Calculated properties

PBEsol+D3(BJ) gives AgBr in F-43m (biaxial ε∥ = +0.5%, (001) plane) a hole mass (harmonic mean over directions) of 0.434 m_e, an energy relative to the unstrained cell of -0.025 meV/atom and a mean in-plane stress, positive in tension of 0.018 GPa. When unstrained AgBr (Fm-3m) is measured, the hole mass is 0.79 m_e (single crystal, polaron mass; one of two values from band anisotropy, cyclotron resonance).

PET-OMAD-S (machine-learned potential) predicts that ZrHf3O8 in P-4m2 (+2.4% (001) biaxial strain, out-of-plane dimension fixed) has an energy relative to the unstrained cell of 22.11 meV/atom and a mean in-plane stress, positive in tension of 13.02 GPa.

r2SCAN gives CdGeSeTe in R3m (remark: doubtful: it includes the strain energy of another functional's geometry) a formation energy of -0.28 eV/atom.

r2SCAN predicts that Al3Ir in R-3m (uniaxial [1-100] strain of -0.8%) has a density of states within about 0.2 eV of the Fermi level of 0.365 states/eV per atom, an energy relative to the unstrained cell of 0.611 meV/atom and a uniaxial stress, positive in tension of -1.699 GPa.

PBEsol gives a two-dimensional (2D) nanosheet of Sn3SeS5 (remark: doubtful) an electron affinity of 5.14 eV.

PBEsol gives Zn3Be2S3Se2 in R3m (biaxial ε∥ = -1.5%, (0001) plane) a strain normal to the (0001) plane of 0.810 %.

PBE gives Al6Sb5Bi in P-4m2 a bulk modulus of 48 GPa.

r2SCAN+D3(BJ) gives AlGaNP in Pmm2 (remark: doubtful) a density of states within about 0.2 eV of the Fermi level of 0.015 states/eV per atom.

revTPSS gives YAlSe3 in R-3c a theoretical smallest direct gap of 0.861 eV.

vdW-DF-C09 gives FePbCO2 in P4/mmm a volume of 11.6 Å³/atom.

SevenNet-0 (machine-learned potential) gives InScN2 in P4/mmm (P = 6 GPa) (remark: without LO-TO splitting) a highest zone-center phonon of 464 cm-1.

r2SCAN+D3(BJ) predicts that Ca2SiCO6 in R32 (remark: doubtful) has a hole mass (harmonic mean over directions) of 4.746 m_e.

PBE gives SnSi4Ge5 in R3m (+2% biaxial strain in the (11-20) plane) a lattice constant a of 4.092 Å, a lattice constant c of 50.74 Å, a density of 4.085 g/cm³, a mean distance to the nearest neighbour of 2.473 Å, a shortest distance from Sn to its first shell of neighbours of 2.598 Å and a longest distance from Sn to its first shell of neighbours of 2.658 Å.

MACE-MPA-0 (machine-learned potential) predicts that KScRu2O6 in P4/mmm has a formation energy of -1.57 eV/atom.

PBE gives CuNi in Cmmm a lattice constant a of 2.614 Å, a lattice constant b of 4.163 Å, a lattice constant c of 4.179 Å, a density of 8.929 g/cm³ and a mean distance to the nearest neighbour of 2.458 Å.

PBE gives Hf4CN in I-4m2 a density of states within about 0.2 eV of the Fermi level of 0.382 states/eV per atom.